Calculated properties

DFT-r2SCAN predicts that Sr2YPd4Sb3 [P-4m2] has an average volume per atom of 24 Å3/atom.
r2SCAN+rVV10 gives C18H16N2S2 [P2_1/c] an E_form of 0.0 eV/atom.
DFT-r2SCAN predicts that Ca4AuSn3 [Pmm2] has a small-sphere absorption in water over the 400–700 nm range of 18 μm²/μm³ and a small-sphere absorption in water over the 700–1350 nm range of 7.8 μm²/μm³.
r2SCAN+rVV10 gives La8GeTe4S3 [R-3m] an unscreened Drude plasma energy of 2.71 eV, an unscreened plasma energy (minimum over polarisation directions) of 1.97 eV, an energy of the lowest plasmon mode of 11.16 eV, a solar absorptance α_s (opaque) of 59 %, a VLT (10 nm film) of 63 % and a hyperbolic spectral bandwidth Δ(ħω) of 0.19 eV.
DFT-r2SCAN predicts that Co3Si4 [C2/m] has a minimum Co–Si interatomic distance of 2.27 angstrom.
DFT-HSE06 gives BaSiSe3 [P2_1/c] a calculated lowest direct bandgap of 3.29 eV and a calculated band gap with SOC of 3.20 eV.
r2SCAN+rVV10 gives La6GaSb2 [P-62m] a lanthanum 5d density of states at the Fermi energy per eV per lanthanum atom of 0.61, a lanthanum 4f density of states at the Fermi energy per eV per lanthanum atom of 0.057, a gallium 4s density of states at the Fermi energy per eV per gallium atom of 0.010, a gallium 4p density of states at the Fermi energy per eV per gallium atom of 0.16, an antimony 5s density of states at the Fermi energy per eV per antimony atom of 0.008 and an antimony 5p density of states at the Fermi energy per eV per antimony atom of 0.071.
DFT-r2SCAN gives molybdenum diphosphide [C2/m] a spectral reflectance R(λ) at 450 nm of 44 %, a spectral reflectance R(λ) at 550 nm of 46 %, a spectral reflectance R(λ) at 633 nm of 46 % and a spectral reflectance R(λ) at 650 nm of 45 %.
r2SCAN+rVV10 predicts that CsC4O3SF9 [P2_1] has a cesium electric field gradient (V_zz) of 9.36 ×10²¹ V/m², an EFG asymmetry parameter η at the Cs site of 0.33, an absolute value of the nuclear quadrupole coupling constant of cesium of 0.776 MHz, a max. NQR freq. (Cs) of 0.164 MHz, a sulfur electric field gradient (V_zz) of 2.29 ×10²¹ V/m² and an EFG asymmetry parameter η at the S site of 0.08.
DFT-HSE06 gives Li2C5O5·2H2O [C2/c] a calculated lowest direct bandgap of 2.46 eV and a calculated band gap with SOC of 2.43 eV.
r2SCAN+rVV10 predicts that Sr3GeS4 [Pmm2] has an E_form of -1.9 eV/atom.
DFT-r2SCAN gives CaAu4Zn2Ga [R-3m] a calcium 3d density of states at the Fermi energy per eV per calcium atom of 0.44, a gold 5d density of states at the Fermi energy per eV per gold atom of 0.083, a zinc 3d density of states at the Fermi energy per eV per zinc atom of 0.007, a gallium 4s density of states at the Fermi energy per eV per gallium atom of 0.12 and a gallium 4p density of states at the Fermi energy per eV per gallium atom of 0.48.